First-principles data

Calculations on the surface reaction N<sub>2</sub>(ad) → 2 N(ad) on Mo(110) with coadsorbed NH (7.1 nm⁻²) (surface cell area 1.12 nm²) with harmonic transition-state theory on optB88-vdW//rev-vdW-DF2 (remark: the same calculation in rev-vdW-DF2 missed its lab check on clean surfaces' barriers; the layer has a lower arrangement that the search missed; the layer rearranges into a higher form than its reference, and a lower one may exist; the search may have missed a lower arrangement of the layer; any barrier to entering the layer is left out) yield a log10 of the reaction probability per collision from the gas (300 °C, if the layer doesn't block it) of -0.6.